Simulation summary

r²SCAN gives a neutral Ca vacancy defect in CaCoNiSi<sub>2</sub> [I-4m2] (25 atoms per supercell, pure elements as reference) a formation energy of 3.49 eV. PBEsol predicts that Mg2Hg3S4Se [I-4m2] has a hole mass (harmonic mean over directions) of 0.241 m_e. PBEsol predicts that Ag<sub>7</sub>In<sub>3</sub> [P-1] has a density of states within about 0.4 eV of the Fermi level of 0.280 states/eV per atom. PBEsol+DMFT gives VRu4Si3 [P4/mmm] a largest lasting moment of a d shell in the paramagnet of 0.962 μB and a largest instantaneous moment of a d shell of 1.966 μB. WC gives an In<sub>4</sub>SnTe<sub>5</sub>(100) slab [I4/mmm] (8.8 Å thick layer) (remark: doubtful: it includes the strain energy of another functional's geometry) a surface energy of 0.35 J/m². PBEsol gives Cd incorporated on the Sc sublattice (site 2 of 4) in Sr<sub>3</sub>Sc<sub>4</sub>O<sub>9</sub> [R3] (1 out of 8) a theoretical widest gap near the Fermi level of 3.305 eV and a theoretical gap between filled and empty levels of 0.000 eV. HSE06 predicts that neutral antisite Ru on the Ta sublattice (site 4 of 4) in Ta<sub>15</sub>Ru [Pm-3m] (32-atom supercell, Ru-rich conditions) (remark: doubtful: it includes the strain energy of another functional's geometry) has a formation energy of -1.29 eV. HSE06 predicts that BaLa<sub>2</sub>S<sub>4</sub> [I-42d] has a theoretical widest gap near the Fermi level of 3.055 eV and a theoretical gap between filled and empty levels of 3.055 eV.